Simulation summary

Within PBEsol on HSE06 geometries, germanium replacing aluminum neighboring hafnium replacing aluminum in wurtzite aluminium nitride (charge -1, spin 1/2, about Cs symmetry, nucleus: Al with 4 N at 1.88 to 1.90 Å, 5.3 Å from the atom with the most spin, mean of 2 alike) is found to have a quadrupole coupling eQVzz/h of ²⁷Al of 1.50 MHz and a net spin on the atom (in its Voronoi cell) of 0.004 electrons. Within r2SCAN on HSE06 geometries, C on Al's site next to Ga on Al's site in alpha-Al2O3 (space group R-3c) (charge 0, spin 1/2, about C1 symmetry, nucleus: Al with 6 O at 1.75 to 2.17 Å, 3.15 Å from the atom with the most spin, mean of 2 alike) (remark: this charge is never the stable one; the sign means little, as η is near 1) is found to have a quadrupole coupling eQVzz/h of ²⁷Al of -8.14 MHz.